{"formula": "β-Ga2O3:B (C2/m) with [B] = 3.2×10²¹ cm⁻³ (8.33% of the Ga sites)", "case": "periodic array of neutral dopants, site beside 4 O, at the undoped r2SCAN lattice, site symmetry m", "xc": "DFT (r2SCAN)", "remark": "not checked against measurements", "mean nearest-neighbor distance of B [Å]": 1.714, "shortest nearest-neighbor distance of B [Å]": 1.374, "longest nearest-neighbor distance of B [Å]": 2.638, "displacement of B from the lattice site [Å]": 0.55, "mean nearest-neighbor distance of the replaced atom in the undoped host [Å]": 1.847}
{"formula": "SiGe (F-43m) at a substitutional B doping level of 8.7×10²⁰ cm⁻³ (Si-site dopant fraction x = 3.7%)", "case": "ordered alloy, periodic array of neutral dopants, at the undoped r2SCAN lattice, site symmetry -43m", "xc": "DFT (r2SCAN)", "remark": "not checked against measurements", "mean nearest-neighbor distance of B [Å]": 2.163, "displacement of B from the lattice site [Å]": 0.00, "mean nearest-neighbor distance of the replaced atom in the undoped host [Å]": 2.402}
{"formula": "3C-SiC (F-43m) with B on 6.25% of the Si sites (3.0×10²¹ cm⁻³)", "case": "periodic array of neutral dopants, at the undoped r2SCAN lattice, site symmetry -43m", "xc": "DFT (r2SCAN)", "remark": "not checked against measurements", "mean nearest-neighbor distance of B [Å]": 1.770, "displacement of B from the lattice site [Å]": 0.00, "mean nearest-neighbor distance of the replaced atom in the undoped host [Å]": 1.887}
{"formula": "4H-SiC (P63mc) with B on 0.781% of the C sites (3.8×10²⁰ cm⁻³)", "case": "periodic array of neutral dopants, site beside 4 Si (quasi-cubic), at the undoped r2SCAN lattice, site symmetry 3m", "xc": "DFT (r2SCAN)", "remark": "not checked against measurements; another form is close in energy, and other methods may prefer it", "mean nearest-neighbor distance of B [Å]": 1.930, "shortest nearest-neighbor distance of B [Å]": 1.916, "longest nearest-neighbor distance of B [Å]": 1.935, "displacement of B from the lattice site [Å]": 0.01, "magnetic moment per dopant [μB]": 0.51, "mean nearest-neighbor distance of the replaced atom in the undoped host [Å]": 1.887}
{"formula": "heavily boron-doped 3C-SiC (F-43m) with 1.56% carbon-site substitution (7.6×10²⁰ cm⁻³)", "case": "periodic array of neutral dopants, at the undoped r2SCAN lattice, site symmetry -43m", "xc": "DFT (r2SCAN)", "remark": "not checked against measurements", "mean nearest-neighbor distance of B [Å]": 1.932, "displacement of B from the lattice site [Å]": 0.00, "magnetic moment per dopant [μB]": 0.88, "mean nearest-neighbor distance of the replaced atom in the undoped host [Å]": 1.887}